First-principles data

crystal; system; method; remark; surface reaction energy ΔE, each adsorbate in its own cell [eV]
elementary step HI* + Cl* ⟶ HCl* + I* on Cl-precovered Ru(0001) at 7.9 Cl per nm²; surface cell area 1.02 nm²; RPBE//rev-vdW-DF2; "not checked against measurements; an adsorbed state may be short-lived"; -0.34
the reaction CCHO* → CCO* + H* on Mo(111); -; r2SCAN+rVV10//rev-vdW-DF2; not checked against measurements; -0.35